Calculated properties

crystal	symmetry	method	result
A15 Nb3Bi	-	r2SCAN	absorption of a small sphere in water (400 to 700 nm) 9.8 μm²/μm³; absorption of a small sphere in water (700 to 1350 nm) 3.6 μm²/μm³
La2Ni8As	Amm2	r2SCAN	mean Bader charge (La) 1.47 e; mean Bader charge (Ni) -0.29 e; mean Bader charge (As) -0.65 e
Hf2Pd4ZnAl	P-3m1	r2SCAN	absorption of a small sphere in water (400 to 700 nm) 16 μm²/μm³; absorption of a small sphere in water (700 to 1350 nm) 7.4 μm²/μm³
MoPd5Cu4	P4/mmm	r2SCAN	states at the Fermi level per eV per atom of its element (Mo 4d) 1.17; states at the Fermi level per eV per atom of its element (Pd 4d) 0.42; states at the Fermi level per eV per atom of its element (Cu 3d) 0.22
Sc2MgTiN	No. 123	r2SCAN	mean Bader basin volume (Sc) 14.1 Å³; mean Bader basin volume (Mg) 15.0 Å³; mean Bader basin volume (Ti) 27.0 Å³; mean Bader basin volume (N) 14.7 Å³
Cs2BaNpSe4	P2/m	r2SCAN+rVV10	nearest neighbours (Np–Se) 2.80 Å; nearest neighbours (Ba–Se) 3.21 Å; nearest neighbours (Cs–Se) 3.52 Å
FeAgAl2	No. 123	r2SCAN	resistivity times mean free path along worst axis 23.9 ×10⁻¹⁶ Ω m²
Ba3Sr2Au4	C2/m	r2SCAN	absorption of a small sphere in water (400 to 700 nm) 64 μm²/μm³; absorption of a small sphere in water (700 to 1350 nm) 6.7 μm²/μm³
TaRh2Pt	No. 123	r2SCAN	permittivity at 633 nm (ε1) 28; permittivity at 633 nm (ε2) 37
Cs2Rb3Cl5	C2/m	r2SCAN+rVV10	nearest neighbours (Rb–Cl) 3.10 Å; nearest neighbours (Cs–Cl) 3.50 Å
MnPdCu2	No. 59	r2SCAN	states at the Fermi level per eV per atom of its element (Mn 3d) 0.34; states at the Fermi level per eV per atom of its element (Pd 4d) 0.19; states at the Fermi level per eV per atom of its element (Cu 3d) 0.10
Li5CmO5	C2/m	r2SCAN	mean Bader basin volume (Li) 3.4 Å³; mean Bader basin volume (Cm) 14.0 Å³; mean Bader basin volume (O) 17.6 Å³